When AlGa3Sc2N6 in No. 156 is calculated with PBE0, the calculated minimum vertical band gap is 3.881 eV.
When a sheet of InGaTe2 is calculated with HSE06@PBE, the EA is 3.97 eV.